DFT results

1. the reaction Ru(acac)2(CO)2* → Ru(CH3C(O)CHC(CH2)O)(acac)(CO)2* + H* on Ru(10-15) precovered with 5.9 CO per nm², 1.69 nm² cell, acac: acetylacetonate: harmonic transition-state theory on r2SCAN+rVV10//rev-vdW-DF2 (remark: the same calculation in rev-vdW-DF2 missed its lab check on clean surfaces' barriers; any barrier to entering the layer is left out; may be too fast, as any rise to the separated fragments isn't counted) common logarithm of the reaction probability per surface collision from the gas phase at 300 °C, layer blocking not included 0.0
2. dissociation of adsorbed Mo((CH₃)₃CN)2Cl₂ into Mo((CH₃)₃CN)2Cl* plus Cl* on molybdenum ((110) facet) preloaded with 24.0 B per square nanometre, cell cross-section 1.75 nm^2: harmonic transition-state theory on RPBE//rev-vdW-DF2 (remark: the barrier may be far too high, as the path may not begin at the reactant's lowest pose; the search may have missed a lower arrangement of the layer; no saddle was found on the path; may be too fast, as any rise to the separated fragments isn't counted) log₁₀ of the surface reaction probability per collision from the gas phase at 300 °C -14.1